Calculated properties

Task: estimate the r2SCAN+U with the gap of HSE06, with independent particles result for tetragonal Ba2GdCu3O6 (#123).
Answer: film extinction coefficient at 248 nm 0.39 and film refractive index at 248 nm 2.48

Task: estimate the r2SCAN+U with the gap of HSE06, with independent particles result for TiVO4 (Cmmm).
Answer: film extinction coefficient at 248 nm 1.45 and film refractive index at 248 nm 2.85

Task: estimate the r2SCAN, with independent particles result for tetragonal LiHfGe2 (#129).
Answer: film extinction coefficient at 248 nm 2.57 and film refractive index at 248 nm 2.06

Q: What does r2SCAN, with independent particles give for tetragonal YFe2Ge2 (#139)?
A: The film extinction coefficient at 248 nm is 2.08 and the film refractive index at 248 nm is 2.30.

Q: What does r2SCAN, with independent particles give for hexagonal CaHf3N4 (#194)?
A: The film extinction coefficient at 248 nm is 0.87 and the film refractive index at 248 nm is 2.47.

Q: What does r2SCAN with the gap of HSE06, with independent particles give for brannerite-type ZnV2O6 (C2/m)?
A: The film extinction coefficient at 248 nm is 1.29 and the film refractive index at 248 nm is 3.29.

Q: What does r2SCAN+U with the gap of HSE06, with independent particles give for triclinic Sr18Ni13O42 (#1)?
A: The film extinction coefficient at 248 nm is 0.93 and the film refractive index at 248 nm is 1.77.

Task: estimate the r2SCAN+U with the gap of HSE06, with independent particles result for triclinic Fe7Ti5O18 (#1).
Answer: film extinction coefficient at 248 nm 0.87 and film refractive index at 248 nm 2.46

Q: What does r2SCAN, with independent particles give for trigonal Sc3PtCu2 (#164)?
A: The film extinction coefficient at 248 nm is 2.18 and the film refractive index at 248 nm is 2.45.

Q: What does r2SCAN, with independent particles give for MgNi2Ge2 (I4/mmm)?
A: The film extinction coefficient at 248 nm is 2.10 and the film refractive index at 248 nm is 1.71.

Task: estimate the r2SCAN+U with the gap of HSE06, with independent particles result for cubic DyFeO3 (#221).
Answer: film extinction coefficient at 248 nm 0.12 and film refractive index at 248 nm 3.25

Q: What does r2SCAN, with independent particles give for Pd2Ge (Pnma)?
A: The film extinction coefficient at 248 nm is 1.97 and the film refractive index at 248 nm is 1.86.

Q: What does r2SCAN+rVV10, with independent particles give for rhombohedral Sb4Te2Se (#166)?
A: The film extinction coefficient at 248 nm is 2.19 and the film refractive index at 248 nm is 0.79.

Q: What does r2SCAN, with independent particles give for Zr6FeTe2 (P-62m)?
A: The film extinction coefficient at 248 nm is 2.27 and the film refractive index at 248 nm is 1.89.

Q: What does r2SCAN, with independent particles give for hexagonal Y6MnTe2 (#189)?
A: The film extinction coefficient at 248 nm is 1.93 and the film refractive index at 248 nm is 1.91.

Q: What does r2SCAN, with independent particles give for orthorhombic SrNbO3?
A: The film extinction coefficient at 248 nm is 0.33 and the film refractive index at 248 nm is 2.62.